First-principles data

Ba2ScInS5 in Cmc21; r²SCAN and r²SCAN+rVV10; high-frequency relative permittivity: 5.54; ε_ion: 8.41; n: 2.35; birefringence: 0.092; normal-incidence reflectance below the band gap: 0.163; electronic polarizability: 33.0 Å³ per formula unit
calcium molybdenum oxide CaMoO4 in C2/m, #12; DFT (r2SCAN) (remark: has imaginary modes); high-frequency relative permittivity: 2.95; ε_ion: 3.82; n: 1.72; birefringence: 0.024; normal-incidence reflectance below the band gap: 0.070; electronic polarizability: 9.44 Å³ per formula unit; vs measured: CaMoO4 (powellite, I41/a): size of the birefringence = 0.011 (at 589 nm); CaMoO4 (powellite, tetragonal, I41/a): refractive index = 1.974 (at 589 nm)